First-principles data

Formula & Theory & Computed band gap [eV] \\
\hline
cubic perovskite PbZrO₃ & vdW-DF-cx & 2.30 \\